Simulation summary

Task: estimate the r2SCAN+rVV10 result for the reaction CBr4(g) → CBr3* + Br* (dissociative adsorption; CBr3 goes to the P atom and Br to the In atom) at two top atoms that surface each other across a trough (bare In and bare P) on bare InP(110) surface (1.47 nm² surface cell) (remark: not checked against measurements).
Answer: pre-reaction adsorption energy, negative when bound -0.74 eV and reaction energy at the most stable site found, from separated reactants to product -2.11 eV